Calculated properties

With HSE06 hybrid DFT, we obtain for interstitial Ar in cubic La2O3 (space group Ia-3) (remark: the guest may have taken a host atom's site) a distance from the Ar atom to its nearest neighbour, O (charge +2) of 2.73 Å.